Calculated properties

r²SCAN run on intermetallic ReRu3 in P63/mmc finished: average DOS within approximately ±0.4 eV of the Fermi level = 0.645 states/eV per atom